First-principles data

With PBEsol + Landauer transport, we obtain for the bcc Mo(110) / Al4-terminated Pnma Al3Ni(011) junction (listed from the bottom up, matched at 8:1 surface cells, strained by up to 2.2%, each crystal's close-packed rows turned from the last one's by 12°) (remark: the same calculation in r2SCAN missed its lab check on sharp joins of pure metals; an idealized interface) a RA product of 3.30 fΩ m², a mean reflection coefficient for electrons arriving from the bottom Mo layer of 82.0 %, a mean electron reflection probability for incidence from the upper Al3Ni of 58.3 % and an areal Landauer conductance of 0.2126 ×10¹⁵ S/m².

Calculations on ZnO (hexagonal, P63mc) with 6.25% H occupancy on the O site (2.6×10²¹ cm⁻³) (neutral dopants in a periodic supercell, lattice constants fixed at the undoped r2SCAN values, 3m site symmetry, without SOC) with r2SCAN (remark: the same calculation in HSE06 missed its lab check; another form is close in energy, and other methods may prefer it) yield an increase in the optical gap ΔE_g,opt (undoped host, rigid bands, equal electron density) of 1.998 eV, an optical effective mass of the undoped host in the rigid-band approximation at the same electron concentration of 0.584 m_0 and an unscreened plasmon energy of the undoped host at matched electron density in the rigid-band approximation (RBA) of 2.50 eV.

With PBE0-D3(BJ)/SMD//B3LYP-D4, we obtain for the aqueous cleavage of the Ga-As bond of Ga(OH)2(H2O)-AsH2 (a cluster model of GaAs) by acid hydrolysis with H3O⁺ (6 further explicit waters, etchant at 1 mol/L, hydrolysis) (remark: this method missed its lab check; the change with temperature is unreliable; the metal has fewer neighbors than in many solids, so may react far more easily than its film; the metal may hold too few waters; ωB97M-V's barriers on metals are below measured ones) a decadic logarithm of the Eyring–Polanyi rate per bond in s⁻¹ at 80 °C with etchant at 1 mol dm⁻³ of 2.3 and a decadic logarithm of the Eyring–Polanyi rate per bond in s⁻¹ at 160 °C with etchant at 1 mol dm⁻³ of 4.1.

With RPBE//r2SCAN+rVV10, we obtain for the ligand transfer F* + Ga(CH3)3 → CH3* + GaF(CH3)2, which hands CH3 to a top Ga atom (originally bonded to 3 F and 2 O) on fluorinated β-phase Ga2O3(010) with 11.6 F per square nanometre (1.37 nm^2 surface supercell) (remark: not checked against measurements; the product has a lower form; the surface is metastable, as it has a lower form) a net reaction energy including product desorption, relative to the separated reactants of 0.22 eV and a reaction energy of the product desorption step of 1.61 eV.

With scalar-relativistic CCSD(T), we obtain for a pair of neutral Sc atoms in vacuum (lowest-lying state found, measured from the free-atom dissociation limit) (remark: not checked against measurements) a potential energy of interaction with the atoms 1.2 Å apart of 35.72 eV, a potential energy of interaction with the atoms 1.3 Å apart of 23.83 eV, a potential energy of interaction with the atoms 1.4 Å apart of 15.61 eV, a potential energy of interaction with the atoms 1.5 Å apart of 10.06 eV, a potential energy of interaction with the atoms 1.6 Å apart of 6.300 eV and a potential energy of interaction with the atoms 1.8 Å apart of 2.287 eV.

With PBE0-D3(BJ)//ωB97X-D3(BJ), we obtain for the gas-phase dissociation AlH2(NEtMe) → AlH(NEtMe) + H (remark: not checked against measurements) a bond dissociation energy at 0 K of 3.42 eV.

With r2SCAN on r2SCAN+rVV10 geometries, we obtain for a surface Si atom (bonded to 2 Si and 4 Ti, and to N of the adsorbate; level with the adsorbate-free surface's top heavy atom) beside intact adsorbed pyridine on clean C54-TiSi2(001) slab (coverage 0.64 × 10¹⁴ cm⁻²) (remark: the thin slab distorts; the surface is metastable, as it has a lower form) a Bader charge on Si in the ground state of 0.06 e and a QTAIM charge of Si in the presence of the core hole, including the hole's charge of -0.53 e.

Calculations on the Al vacancy (V_Al) in Al3Y [P63/mmc] with r2SCAN + transition-state theory with r2SCAN vibrations (remark: this method missed its lab check on diffusion in compounds) yield a log10(D_defect,c / cm² s⁻¹) at 300 °C of -9.8.

With ωB97X-D3(BJ), we obtain for gaseous N2 (name: nitrogen) a N–N distance of 1.091 Å.

Calculations on CaZn2Al2 [I4/mmm] (r2SCAN-relaxed structure) with r2SCAN yield a Sharvin conductance per unit area through the (001) plane of 0.572 ×10¹⁵ S/m², a Sharvin conductance per unit area through the (100) plane of 0.634 ×10¹⁵ S/m², a Sharvin conductance per unit area through the (110) plane of 0.637 ×10¹⁵ S/m², a Sharvin conductance per unit area through the (101) plane of 0.659 ×10¹⁵ S/m² and a Sharvin conductance per unit area through the (111) plane of 0.645 ×10¹⁵ S/m².

With scalar-relativistic Hartree-Fock, we obtain for a single gas-phase pair of neutral Se and Ag atoms (lowest state found, classical two-body scattering using the repulsive portion of V(R), COM collision energy) (remark: not checked against measurements) a momentum transfer cross-section σ_mt at a collision energy of 100 eV of 4.56 Å², a momentum transfer cross-section σ_mt at a collision energy of 300 eV of 2.95 Å², a momentum transfer cross-section σ_mt at a collision energy of 1000 eV of 1.64 Å² and a momentum transfer cross-section σ_mt at a collision energy of 3000 eV of 0.858 Å².

Calculations on the O atom (of those within 4 Å) whose 1s level changes most at an O vacancy holding one H (charge -1; with two electrons trapped on metals) in amorphous mixed oxide of indium, gallium and zinc in the atomic proportions 1:2:1 with r2SCAN ΔSCF (remark: not checked against measurements; a learned potential made the glass; some sites may ionize in a larger cell; some sites aren't minima in HSE06; some sites include a lasting rearrangement of the glass; most sites are probably less stable than at charge +1) yield a dispersion (1 s.d.) of oxygen 1s core-level shifts among 12 sites of 0.38 eV.

With transition-state theory on rev-vdW-DF2//r2SCAN+rVV10, we obtain for the reaction O-[C4H12NSi]* + Ru(EtCp)2 → O-Ru(EtCp)* + [C4H12NSi]EtCp (Ru(EtCp)2 = bis(ethylcyclopentadienyl)ruthenium) at a full inhibitor layer of bis(dimethylamino)dimethylsilane (bound by SiMe2(NMe2)2 + H* → SiC4H12N* + C2H7N; 1.4 per nm²) on Cu2O(100) model of the Cu native oxide, with 5.6 bridging OH sites per nm² (1.43 nm² supercell, gas pressure 10 Pa) (remark: not checked against measurements; from a constrained structure, not a true saddle; with estimated vibrations) a log10 of the surface reaction rate constant relative to the adsorbed state, k in s⁻¹, T = 250 °C of -28.5.

Calculations on PH adsorbed on the Al/Rh termination of RhAl(110) with rev-vdW-DF2 yield a net charge of the adsorbed species by Bader analysis of -0.41 e, an adsorption-induced work function shift Δφ for a surface area of 1.01 nm² per adsorbate of 0.06 eV and a highest-frequency harmonic mode of the adsorbate of 1901 1/cm.

Calculations on an O atom (bonded to 3 Ga; 3.84 Å from the defect) at interstitial H (charge -1; as a hydroxyl; nearest metals In at 2.6 Å, In at 2.8 Å, Ga at 2.9 Å, Ga at 3.0 Å and Ga at 3.4 Å) in amorphous indium gallium oxide with an atomic In:Ga ratio of 1:2 with LAK on r2SCAN geometries (remark: such values missed their lab check; a learned potential made the glass; metals trap two of the electrons, and in HSE06 such forms are almost never as stable as charge +1) yield a NQCC C_Q for ¹⁷O of 5.30 MHz.

With HISS, we obtain for interstitial O2 in a-InGaZnO with In:Ga:Zn = 5:1:6 (mean over sites next to voids) (remark: a learned potential made the glass; not checked against measurements, and a related check on crystals missed) a (0/2−) thermodynamic transition level below the conduction band edge of 0.96 eV, a (0/1−) thermodynamic transition level below the conduction band edge of 1.19 eV and a (1−/2−) thermodynamic transition level below the conduction band edge of 0.71 eV.

With RPBE//rev-vdW-DF2, we obtain for the reaction Zn(C2H5)* + MoO2F2* → Zn(C2H5)F* + MoO2F* on Mo(110) (remark: this method puts whole depositions too far uphill) a surface reaction energy ΔE, each adsorbate in its own cell of 0.75 eV.

With rev-vdW-DF2 on r2SCAN+rVV10 geometries, we obtain for one Pb atom on free-standing monolayer 1H-MoSe2 with one Se vacancy in the upper face (remark: not checked against measurements) a crossing barrier from the upper face to the lower face, with the landed adatom as initial state of 6.37 eV and an energy barrier for penetration through the sheet from below, measured from the landing site of 4.32 eV.

Calculations on bis(cyclopentadienyl)dimethylhafnium adsorbed on amorphous HfO2 with 6.7 OH/nm² (1.19 nm² supercell, gas pressure 10 Pa) with transition-state theory on rev-vdW-DF2//r2SCAN+rVV10 (remark: not checked against measurements; one patch of a glass that a learned potential made) yield a log10 θ_eq of the intact molecule at 250 °C, neglecting reactions of -5.0.

With r2SCAN-D4//ωB97X-D3(BJ), we obtain for the gas-phase electron-impact dissociative ionization e + Ru(CO)4(PH3) → Ru(CO)4⁺ + PH3 + 2e (remark: not checked against measurements) a 0 K thermochemical limit for the reaction of 8.97 eV.

With HSE06 on r2SCAN geometries, we obtain for an O atom (bonded to 2 In, 1 Ga and 1 Zn at 1.90 to 2.31 Å) in amorphous mixed oxide of indium, gallium and zinc in the atomic proportions 4:2:3 (melt-quench model no. 5, without defects) (remark: such values missed their lab check; a learned potential made the glass) a NQCC C_Q for ¹⁷O of 2.02 MHz.

Calculations on the reaction SiHOCH3* → SiOCH3* + H* on Si-terminated NbSi2(10-12) with optB88-vdW//rev-vdW-DF2 (remark: not checked against measurements; the surface itself rearranges) yield a surface reaction energy ΔE, each adsorbate in its own cell of -0.25 eV.

Calculations on the product complex of the gas-phase silylation Ru(acac)2(CO)2 + SiH4 → Ru(SiH3)(acac)(CO)2 + Hacac (singlet; Hacac: acetylacetone (enol), acac: acetylacetonate) with ωB97M-V//ωB97X-D3(BJ) (remark: not checked against measurements) yield a relative enthalpy ΔH at 298 K (isolated reactants taken as zero) of -26.0 kJ/mol.

With r2SCAN+rVV10, we obtain for a shorted capacitor of polar (Pca21) HfO2 (001) between Mo(110) electrodes (6 cation planes thick, bcc Mo strained to fit the film, abrupt single-domain model, polarization counted from cubic fluorite) (remark: not checked against measurements; the film is so thin that its interfaces distort its middle) a zero-field surface-normal polarization of the local structure at mid-thickness (cubic fluorite taken as P = 0) of 58.0 μC/cm2, a dielectric displacement at the film centre of 58.7 μC/cm2 and an ε_zz at the film center (relative to bulk at the same in-plane lattice) of -0.5 %.